titanium impurity at the Σ5 (210)[001] symmetric tilt boundary in fcc copper, sitting substitutionally on Cu positions, solute excess counted as 7.0 solute atoms per nm²; r2SCAN (remark: the solute changed the boundary's structure); shortest Ti–Cu interatomic distance 2.39 Å; Bader-analysis charge state of the titanium solute (negative = electrons gained) 1.43 e; expansion normal to the boundary relative to the clean boundary 0.05 Å